When ZnMg6O7 [R-3m] (at 8 GPa) is calculated with PBEsol (remark: without LO-TO splitting), the highest zone-center phonon frequency is 715 cm⁻¹. When AsF3 [Ama2] is calculated with r2SCAN+D3(BJ) (remark: without LO-TO splitting), the highest zone-center phonon frequency is 688 cm⁻¹. We ran MACE-MPA-0+D3(BJ) (machine-learned potential) on Li2H6PtO6 [P-3] (-1.5% biaxial strain in the (0001) plane) (remark: without LO-TO splitting) and found that its highest zone-center phonon frequency is 3303 cm⁻¹. When Zn4BeSeTe4 [Imm2] (+0.75% biaxial strain in the (001) plane) is calculated with PBEsol (remark: without LO-TO splitting), the highest zone-center phonon frequency is 444 cm⁻¹. We ran PET-OMAD-S+D3(BJ) (machine-learned potential) on Ga2Ca2S5 [P-3m1] (remark: without LO-TO splitting) and found that its highest zone-center phonon frequency is 463 cm⁻¹. We ran PBEsol on AuPtCa2N [P4/mmm] (remark: without LO-TO splitting) and found that its highest zone-center phonon frequency is 821 cm⁻¹. When Ga3Al2N3P2 [R3m] (on the lattice of Ga3Al2N3As2) is calculated with PET-OMAD-S (machine-learned potential) (remark: without LO-TO splitting), the highest zone-center phonon frequency is 662 cm⁻¹. When ScAgCd2 [Fm-3m] (-0.8% biaxial strain in the (111) plane) is calculated with r2SCAN (remark: without LO-TO splitting), the highest zone-center phonon frequency is 215 cm⁻¹. When Nb7Ta2 [C2/m] (+1% biaxial strain in the (100) plane) is calculated with PBEsol (remark: without LO-TO splitting), the highest zone-center phonon frequency is 200 cm⁻¹. We ran PET-MAD-S 1.6 (machine-learned potential) on CuAl2-type NiTa2 (+3% biaxial strain in the (001) plane) (remark: without LO-TO splitting) and found that its highest zone-center phonon frequency is 327 cm⁻¹. We ran PBEsol on LiNaMoO4 [I-4] (remark: without LO-TO splitting) and found that its highest zone-center phonon frequency is 898 cm⁻¹. When FeCoScGe2 [I-4m2] (-0.75% biaxial strain in the (001) plane) is calculated with HSE06 (remark: without LO-TO splitting), the highest zone-center phonon frequency is 368 cm⁻¹. We ran PBEsol on Sc2LiNaTe4 [I-4] (on the lattice of NaLiGa2Te4) (remark: without LO-TO splitting) and found that its highest zone-center phonon frequency is 344 cm⁻¹. We ran PBEsol on GaIn3As4 [P-3m1] (+1.5% shear strain between [1-100] and [0001]) (remark: without LO-TO splitting) and found that its highest zone-center phonon frequency is 148 cm⁻¹. We ran r2SCAN on AlLuO3 [R-3c] (remark: without LO-TO splitting) and found that its highest zone-center phonon frequency is 781 cm⁻¹. When ZnLaSi [P-6m2] (+3% biaxial strain in the (0001) plane, other dimensions held) is calculated with LDA (remark: without LO-TO splitting), the highest zone-center phonon frequency is 288 cm⁻¹. We ran PBEsol on Ta5W [P4/mmm] (remark: without LO-TO splitting) and found that its highest zone-center phonon frequency is 180 cm⁻¹. We ran rVV10 on Si3GeTe4I4 [P1] (-2.25% biaxial strain in the (010) plane) (remark: without LO-TO splitting) and found that its highest zone-center phonon frequency is 456 cm⁻¹. We ran PBEsol on ZnAuCd2Ba [I4mm] (remark: without LO-TO splitting) and found that its highest zone-center phonon frequency is 161 cm⁻¹. When Al3RhCa2 [R-3m] is calculated with MACE-MPA-0 (machine-learned potential) (remark: without LO-TO splitting), the highest zone-center phonon frequency is 283 cm⁻¹. When Li4K2PSb [Pmm2] is calculated with r2SCAN (remark: without LO-TO splitting), the highest zone-center phonon frequency is 455 cm⁻¹. We ran PBEsol on HgMn2Mg3S6 [P3m1] (remark: not the ground state; without LO-TO splitting) and found that its highest zone-center phonon frequency is 386 cm⁻¹. We ran r2SCAN on Ga3AgP2Se2 [P-4m2] (remark: without LO-TO splitting) and found that its highest zone-center phonon frequency is 373 cm⁻¹. We ran r2SCAN on ordered HgSe0.5Te0.5 [P3m1] (on the lattice of Cd2SeTe) (remark: without LO-TO splitting) and found that its highest zone-center phonon frequency is 172 cm⁻¹.